Simulation summary

| compound | space group | system | method | remark | result | experimental value |
|---|---|---|---|---|---|---|
| GeNiS | Pmn2₁, No. 31 | - | Boltzmann equation in r2SCAN+rVV10 | - | fraction of the phonon thermal conductivity carried by interband tunneling at room temperature (r2SCAN BTE) 0.00 %; average phonon linewidth-to-frequency ratio at room temperature from the Boltzmann transport equation with r2SCAN 0.40 % | - |
| orthorhombic palladium diselenide | - | - | DFT-r2SCAN | - | mass density 6.34 g/cc; ΔE vs. competing phases -41 meV atom⁻¹; cohesive energy 3.38 eV per atom | density 6.77 g/cm³ (distorted pyrite-type orthorhombic) |
| LiMgNbO₆Ti | R3, No. 146 | - | r2SCANh | - | calculated energy band gap 5.18 eV | - |
| K₂OsO₄ (potassium osmate) | Pbam, No. 55 | - | DFT-HSE06 | - | calculated minimum vertical gap between the valence and conduction bands 2.10 eV | - |
| SbTe | P3̄m1, No. 164 | - | optB86b-vdW | - | V/N 32.3 Å3/atom | - |
| Ba₂O₅Y₂ | C2/m, No. 12 | - | DFT-HSE06 | - | calculated energy band gap 4.35 eV | - |
| Bi₂GeO₅ | Cmc2₁, No. 36 | - | DFT-HSE06 | - | calculated energy band gap 3.87 eV | Bi2GeO5 (orthorhombic, Cmc21): optical gap 3.35 eV (powder, nanostructure, from absorption edge near 370 nm, nanosheet microflowers, UV-vis diffuse reflectance) |
| In7AlP8 | F-43m | (110) surface | r2SCAN+rVV10 | - | surface energy σ 0.87 J/m2 | - |
| Cr₃FeO₁₂Tb₄ (013) | P2/m, No. 10 | - | r2SCAN+rVV10 | 4f levels left out | ionization energy 3.59 eV | - |
| AgAlF₇Tl | Imma, No. 74 | - | r2SCAN+rVV10 | - | energy of the next band above the CBM at the same k-point, relative to the CBM 2.28 eV; smallest separation ΔE_min to the next band for near-edge hole states 0.16 eV; m_h* along the lightest direction 2.99 m_0; abs(E_v↑ − E_v↓) 0.00 eV; energy separation between the highest and second-highest valence bands at the VBM k-point 0.32 eV | - |
| HfSn2S4 | Pnma | (201) surface | DFT-r2SCAN | - | surface energy σ 0.25 J/m2 | - |
| CoTeTi | F4̄3m, No. 216 | - | DFT (LDA) | - | modulus of rigidity 58 GPa; Young modulus 155 GPa | - |
| ordered Hf₀.₅Zr₀.₅ (0001) | R3̄m, No. 166 | - | r2SCAN+D4 | - | surface energy σ 1.67 J/m2 | - |
| C₇V₈ | Fm3̄m, No. 225 | - | DFT-r2SCAN | - | mass density 5.81 g/cc; ΔE vs. competing phases 86 meV atom⁻¹; cohesive energy 6.61 eV per atom; N(E_F) 0.52 per eV per atom | C7V8 (cubic, P4332): density 5480 kg/m³, or 5.48 g/cm³ |
| kyanite (Al₂O₅Si) | - | - | DFT-r2SCAN | - | formation enthalpy -3.22 eV per atom | formation enthalpy -2594.3 kJ/mol (kyanite, 298 K) |
| INaNiO₆ (101̄1) | P312, No. 149 | spin-paired calculation | r2SCAN+U | may be polar | surface energy σ 0.83 J/m2 | - |